{"compound": "V2Fe3Al", "space_group": "P4/mmm", "system": "(110) facet, 8.0 Å film", "method": "PBEsol+DMFT", "long-time d-shell moment in the paramagnet (maximum over sites) [μB]": 0.321, "largest instantaneous d-electron local moment [μB]": 1.916, "mass enhancement m*/m": 1.400}
{"compound": "Pt5S4Se3Te3", "space_group": "P1", "system": "point defect S_Se[0] (site 3 of 3), 30-atom cell", "method": "HSE06+D3(BJ)", "mean density of states in a window of roughly ±0.4 eV centred on EF [states/eV per atom]": 0.155}
{"compound": "NiPtSi2", "space_group": "Pmn2_1", "method": "PBEsol", "transverse wave speed cT in a polycrystalline solid [km s⁻¹]": 2.899, "elastic Debye temperature θD [K]": 406.1}
{"compound": "Ta3TiCo12", "space_group": "Immm", "method": "PET-OMat-S (machine-learned potential)", "mean atomic volume [Å3/atom]": 12.1}
{"compound": "La2CoSi", "space_group": "R3m", "method": "HSE06", "mean density of states in a window of roughly ±0.4 eV centred on EF [states/eV per atom]": 0.563}
{"compound": "CsNaCdO2", "space_group": "C2/c", "method": "DD-r2SCANH", "calculated Eg [eV]": 3.84}
{"compound": "Pb2HfRuO6", "space_group": "I4/m", "system": "(100) facet, 5.6 Å film", "method": "MACE-MPA-0 (machine-learned potential)", "surface energy γ [J/m2]": 0.72}
{"compound": "wurtzite-stannite Cu2HgSiSe4", "system": "point defect Tl_Hg, 1 in 4", "method": "LDA", "remark": "doubtful: it includes the strain energy of another functional's geometry", "energy of substitution [eV]": 0.44}
{"compound": "MgSc2Ni", "space_group": "P4/mmm", "system": "(110) facet, 9.0 Å film", "method": "r2SCAN+rVV10", "work function [eV]": 3.47}
{"compound": "VMoS2TeSe", "space_group": "Pm", "method": "rev-vdW-DF2", "density [g/cm3]": 5.758, "average nearest-neighbour interatomic distance [angstrom]": 2.456, "lattice parameter a [angstrom]": 5.696, "b-axis lattice constant [angstrom]": 3.296, "length of lattice vector c [angstrom]": 12.93, "angle β between the conventional lattice vectors a and c [deg]": 97.04}
{"compound": "NiCuAl2", "space_group": "Fm-3m", "system": "(110) facet, 8.2 Å film", "method": "r2SCAN", "work function [eV]": 4.76}
{"compound": "Hf4SbAsP2", "space_group": "P-6m2", "system": "(11-20) facet, 3.7 Å film", "method": "HSE06", "calculated Eg [eV]": 0.00}
{"compound": "Mn2Hg5", "space_group": "P4/mbm", "system": "(100) facet, 4.9 Å film", "method": "HSEsol", "mean density of states in a window of roughly ±0.2 eV centred on EF [states/eV per atom]": 0.397, "maximum local spin moment [μB]": 4.477}
{"compound": "SbSI (antimony sulfoiodide)", "space_group": "C2/m", "system": "point defect Te_I, 1 in 12", "method": "HSE06+D3(BJ)", "remark": "doubtful: it includes the strain energy of another functional's geometry", "energy of substitution [eV]": 1.91}
{"compound": "WNi2", "space_group": "P6/mmm", "system": "(10-10) facet, 3.5 Å film", "method": "HISS", "total magnetic moment per atom [Bohr magnetons per atom]": 0.73}
{"compound": "Mg6AlO8", "space_group": "Fm-3m", "method": "HSE06", "mean density of states in a window of roughly ±0.4 eV centred on EF [states/eV per atom]": 0.442}